Calculated properties

At the transition-state theory on optB88-vdW//r²SCAN+rVV10 level, the reaction O-H* + IiPr → O* and (IiPr·H)* (IiPr = 1,3-diisopropylimidazol-2-ylidene) on methylated amorphous SiO₂ with 2.8 × 10¹⁴ Si-CH₃/cm² and 1.4 × 10¹⁴ OH/cm² (SiOCH model) (cell footprint 1.45 nm², gas pressure set to 10 Pa) (remark: r2SCAN+rVV10 missed its lab check on sticking probabilities; no saddle was found; one patch of a glass that a learned potential made; the slab may have a lower form) shows a log10 of the forward rate per site in s⁻¹, ignoring the reverse reaction (250 °C) of 4.3.
At the transition-state theory on optB88-vdW//r²SCAN+rVV10 level, the reaction Ru(tmm)(CO)3 → Ru(tmm)(CO)2* + CO* (Ru(tmm)(CO)3 = tricarbonyl(trimethylenemethane)ruthenium) at a full inhibitor layer of bis(dimethylamino)dimethylsilane (bound by SiMe2(NMe2)2 → SiC4H12N* + C2H6N*; 1.1 per nm²) on bare TiN(100) (1.78 nm² cell, gas at 10 Pa) (remark: not checked against measurements; its electronic state is in doubt; no saddle was found; the products lie above the transition state; with estimated vibrations) shows a log10 of the forward rate per site in s⁻¹, ignoring the reverse reaction (250 °C) of -2.1.
According to transition-state theory on HSE06-D3(BJ)//r²SCAN+rVV10, the reaction Hf(MeCp)2Me(OMe) → Hf(MeCp)2(OMe)* + Me* (Hf(MeCp)2Me(OMe) = methoxo(methyl)bis(methylcyclopentadienyl)hafnium) on clean a-Al₂O₃ surface (cell footprint 1.11 nm², gas pressure set to 10 Pa) (remark: r2SCAN+rVV10 missed its lab check on sticking probabilities; no saddle was found; one patch of a glass that a learned potential made; the adsorbed molecule has a nearly broken bond) has a log10 of the forward rate per site in s⁻¹, ignoring the reverse reaction (250 °C) of 4.1.
At the transition-state theory on optB88-vdW//r²SCAN+rVV10 level, the reaction HfCl4 → HfCl3* + Cl* at a full inhibitor layer of ethanethiol (bound by EtSH → C2H5S* + ½ H2; 6.1 per nm²) on pristine W(110) (cell footprint 1.48 nm², gas pressure set to 10 Pa) (remark: not checked against measurements; an unconfirmed saddle; other bonds change too; the inhibitors move aside, over an unknown barrier; with estimated vibrations) shows a log10 of the forward rate per site in s⁻¹, ignoring the reverse reaction (250 °C) of 3.9.
At the transition-state theory on r²SCAN+rVV10 level, the reaction MoOCl4 → MoCl4* + O* at a full inhibitor layer of 3-hexyne (bound by hexyne → C6H9* + ½ H2; 3.3 per nm²) on pristine Mo(110) (cell footprint 1.54 nm², gas pressure set to 10 Pa) (remark: not checked against measurements; from a constrained structure, not a true saddle; the adsorbed precursor is ionized, so this holds only at about one per cell; with estimated vibrations) shows a log10 of the forward rate per site in s⁻¹, ignoring the reverse reaction (400 °C) of 4.1.
According to transition-state theory on r²SCAN+rVV10, the reaction Hf(NMe2)4 → HfC8H24N4(H)* (in which the surface's O-H bond parts, with what it took from the surface in brackets; Hf(NMe2)4 = tetrakis(dimethylamido)hafnium) at a full inhibitor layer of 1,2,4-triazole (bound by triazole + OH* → C2H2N3* + H2O; 4.2 per nm²), less one molecule per cell, on amorphous HfO2 with 6.7 OH per nm² (1.19 nm² cell, gas at 10 Pa) (remark: not checked against measurements; one patch of a glass that a learned potential made; with estimated vibrations) has a log10 of the forward rate per site in s⁻¹, ignoring the reverse reaction (250 °C) of 4.1.